DFT results

Task: estimate the DFT (PBEsol) result for tetragonal IrPt (space group P4/nmm, no. 129).
Answer: single-crystal elastic constant C13 245.6 GPa, single-crystal elastic constant C33 471.5 GPa, single-crystal elastic constant C44 143.8 GPa, ν (Hill average) 0.311, polycrystalline longitudinal elastic wave velocity v_l 4.853 km s⁻¹ and transverse wave speed c_T in a polycrystalline solid 2.540 km s⁻¹

Q: What does DFT (PBEsol) give for Y4HfZr3Sb4 (space group C2/m)?
A: The formation energy from the elements is -0.87 eV atom⁻¹.

Task: estimate the PET-OMat-S (machine-learned potential) result for Ba3FeBi2O9 (space group P-3m1).
Answer: single-crystal elastic constant C44 66.47 GPa, ν (Hill average) 0.260, polycrystalline longitudinal elastic wave velocity v_l 5.233 km s⁻¹, transverse wave speed c_T in a polycrystalline solid 2.979 km s⁻¹ and θ_D^el 395.0 K

Q: What does rVV10 give for MoSTe (space group P-6m2)?
A: The formation energy from the elements is -0.50 eV atom⁻¹.

Q: What does DFT (r2SCAN) give for hexagonal NaAlAsH (space group P63mc, no. 186) (uniaxial [11-20] strain of -2%)?
A: The average transverse strain is 0.535 %.

Q: What does hybrid DFT (HSE06) give for orthorhombic TaZr2W2Mo (space group Amm2, no. 38)?
A: The calculated electronic band gap is 0.00 eV.

Q: What does hybrid DFT (HSE06) give for tetragonal Ba2Ag (space group I4/mcm, no. 140)?
A: The calculated electronic band gap is 0.00 eV.

Q: What does hybrid DFT (HSE06) give for rhombohedral BaSrS2O6 (space group R-3, no. 148)?
A: The lowest Γ-point phonon frequency excluding acoustic modes (imaginary reported as negative) is 48.55 cm⁻¹.

Q: What does DFT (r2SCAN) give for orthorhombic Mo2CoB2 (space group Immm, no. 71) (+0.5% biaxial strain parallel to (001))?
A: The density of electronic states g(E) within roughly 0.2 eV on either side of the Fermi level is 0.521 states/eV per atom, the ΔE vs. the undeformed cell is 1.041 meV/atom and the mean biaxial stress (tension positive) is 3.278 GPa.

Q: What does DFT (LDA) give for VAu3 (space group P4/mmm) (remark: not the ground state; doubtful)?
A: The density of electronic states g(E) within roughly 0.2 eV on either side of the Fermi level is 0.818 states/eV per atom and the average Fermi velocity is 4.153 10⁵ m/s.

Task: estimate the rVV10 result for monoclinic PtNiS4 (space group P2/m, no. 10).
Answer: lowest Γ-point phonon frequency excluding acoustic modes (imaginary reported as negative) 136.1 cm⁻¹

Task: estimate the r²SCAN+D3(BJ)-ATM result for orthorhombic Ca2Pd2Li (space group Immm, no. 71).
Answer: density of electronic states g(E) within roughly 0.2 eV on either side of the Fermi level 0.356 states/eV per atom

Task: estimate the PET-OMAD-S (machine-learned potential) result for tetragonal Ir2PdIn2Ga (space group I4mm, no. 107).
Answer: bulk modulus B_0 169 GPa

Task: estimate the DFT (LDA) result for W2CrFe (space group Fm-3m).
Answer: volume 13.0 Å³/atom

Q: What does hybrid DFT (HSE06) give for monoclinic Ca2S3O3 (space group C2, no. 5) (remark: doubtful: the cell and its end members may not have kept one structure)?
A: The mixing enthalpy with respect to Aea2 CaO3 and Aea2 CaS3 is -216.1 meV/atom.

Task: estimate the hybrid DFT (HSE06) result for trigonal RbK5P2 (space group P3m1, no. 156) (-1.5% biaxial strain parallel to (0001)).
Answer: calculated smallest valence-to-conduction band gap at the same k-point 0.894 eV, ΔE vs. the undeformed cell 2.007 meV/atom and mean biaxial stress (tension positive) -0.612 GPa

Task: estimate the DFT (PBEsol) result for monoclinic TaB3 (space group C2/m, no. 12) (fixed VB3 cell).
Answer: density of electronic states g(E) within roughly 0.2 eV on either side of the Fermi level 0.090 states/eV per atom

Task: estimate the DFT (PBEsol) result for hexagonal PtNi5 (space group P-6m2, no. 187) (+1.5% equibiaxial strain in (0001), other strain components zero).
Answer: average nearest-neighbour interatomic distance 2.474 Å, shortest Pt–X distance (X in the first shell) 2.604 Å and first-shell Pt bond distance (max.) 2.653 Å

Q: What does DFT (PBEsol) give for orthorhombic Zr2Co2Ag (space group Immm, no. 71)?
A: The polycrystalline longitudinal elastic wave velocity v_l is 4.861 km s⁻¹, the transverse wave speed c_T in a polycrystalline solid is 2.024 km s⁻¹ and the θ_D^el is 270.8 K.

Task: estimate the DFT (r2SCAN) result for orthorhombic Ti3Mo2Zn (space group Cmmm, no. 65).
Answer: volume 15.6 Å³/atom

Task: estimate the evGW0@r²SCAN result for tetragonal NaHS (space group I4/m, no. 87) (+2.4% equibiaxial strain in (001), other strain components zero).
Answer: calculated electronic band gap 5.35 eV

Task: estimate the DFT (r2SCAN) result for ZrGaTl2 (space group I4/mmm).
Answer: volume 21.9 Å³/atom

Task: estimate the DFT (r2SCAN) result for monoclinic YAlGe (space group P21/m, no. 11).
Answer: unit cell dimension a 4.030 Å, lattice parameter b 5.763 Å, c-axis length 5.609 Å, ρ_calc 5.148 g/cm3, average nearest-neighbour interatomic distance 2.787 Å and mean Y–neighbor distance (9 nearest neighbors) 3.080 Å

Task: estimate the r²SCAN+D3(BJ) result for SnSi2P3 (space group P1).
Answer: calculated electronic band gap 0.46 eV

Task: estimate the optB88-vdW result for tetragonal LaPtGe2Si (space group I4mm, no. 107) (fixed LaNiGe2Si cell).
Answer: density of electronic states g(E) within roughly 0.2 eV on either side of the Fermi level 0.277 states/eV per atom

Task: estimate the DFT (LDA) result for tetragonal Al2AsSb (space group I-42d, no. 122).
Answer: bulk modulus B_0 65 GPa

Q: What does SOGGA11 give for tetragonal Al6P5As (space group P-4m2, no. 115) (uniaxial strain ∥ [001]: +1.6%, transverse dimensions constant)?
A: The ΔE vs. the undeformed cell is 1.904 meV/atom and the uniaxial normal stress (compression negative) is 1.911 GPa.

Q: What does DFT (LDA) give for rhombohedral Na2TlInF6 (space group R3, no. 146)?
A: The effective mass of electrons is 0.81 m_0.

Task: estimate the DFT (PBEsol) result for WC-type ZrTe (uniaxial [11-20] strain of +1.5%).
Answer: lowest Γ-point phonon frequency excluding acoustic modes (imaginary reported as negative) 207.0 cm⁻¹

Q: What does hybrid DFT (HSE06) give for tetragonal Ag4SnSb (space group P4/mmm, no. 123) (+1% biaxial strain parallel to (110)) (remark: doubtful: the k-mesh, or the interpolation on it, may be too coarse)?
A: The lowest Γ-point phonon frequency excluding acoustic modes (imaginary reported as negative) is 42.22 cm⁻¹.

Q: What does DFT (PBEsol) give for orthorhombic Nb3MoRu2 (space group Cmmm, no. 65) (+1.5% equibiaxial strain in (001), other strain components zero)?
A: The lowest Γ-point phonon frequency excluding acoustic modes (imaginary reported as negative) is 111.6 cm⁻¹.

Task: estimate the PBEsol on HSE06 bands with spin–orbit coupling result for 1T-HfS2 (+0.5% biaxial strain parallel to (0001)).
Answer: isotropically averaged electron mobility μ_e at 300 K 26.50 cm²/Vs, average electron mobility in the strained plane at 300 K 34.51 cm²/Vs, electron mobility μ_⊥ (perpendicular to the strained plane, T = 300 K) 10.48 cm²/Vs, Tr(μ_h)/3 at T = 300 K 21.18 cm²/Vs, mean in-plane hole mobility at 300 K (plane of strain) 8.820 cm²/Vs and hole mobility perpendicular to the strained plane at 300 K 45.91 cm²/Vs